Calculated properties

Task: estimate the MGGAC result for trigonal Ta2Sn3SSe9 in P3m1, #156.
Answer: electronic density of states near the Fermi level (within about 0.4 eV) 0.260 states/eV per atom

Q: What does OFR2 give for cubic TaNi7 in Fm-3m, #225?
A: The electronic density of states near the Fermi level (within about 0.2 eV) is 1.102 states/eV per atom, the spin polarization around the Fermi energy is -48.17 % and the largest local magnetic moment (spin contribution) is 0.770 Bohr magnetons.